Simulation summary

PBE run on Pt (001) (Fm3̄m), 6.0 Å thin film finished: surface energy = 1.86 J/m2 [measured: Pt (Fm-3m): mean surface energy = 2.28 J/m² (at the melting point)]
PBEsol run on ordered Ge₀.₂₅Si₀.₇₅O₂ (C2/m), N-for-O substitution (site 2 of 3), 4.17% N substitution finished: lattice constant a = 8.505 Å, lattice constant b = 5.485 Å, lattice constant c = 4.260 Å, mean distance from the doped site to its 3 nearest neighbours = 1.836 Å, change in volume per atom = 0.543 %
PET-OMAD-S (machine-learned potential) run on ordered W₀.₇₅Mo₀.₂₅S₂ (P6̄m2), neutral Mo antisite on the W site (site 2 of 2), 36-atom cell, μ_i = μ_i(pure element) (remark: doubtful: it includes the strain energy of another functional's geometry) finished: formation energy = -0.22 eV
LDA run on Mo₃ReS₄Te₄ (Pm), neutral Te-site vacancy (site 2 of 4), 24 atoms/cell finished: density of states within about 0.4 eV of the Fermi level = 0.233 states/eV per atom
PBEsol run on kesterite Cu2ZnSnSe4 (I-4), Al substituting for Sn, 1 in 4 finished: substitution energy = -1.07 eV
PBEsol run on Ge₂ZrTiO₈ (P2/m) finished: density = 5.419 g/cm³, mean distance to the nearest neighbour = 1.932 Å, lattice constant a = 4.605 Å, lattice constant b = 2.977 Å, lattice constant c = 9.218 Å, β of the conventional cell = 90.63 °
r²SCAN run on ordered Sr₀.₅Ba₀.₅H₂ (101) (P4/mmm), 14.1 Å thin film finished: ionization potential = 4.24 eV
PBE run on MgHgB₄C₄ (P2/m) finished: lattice constant a = 4.629 Å, lattice constant b = 2.743 Å, lattice constant c = 10.04 Å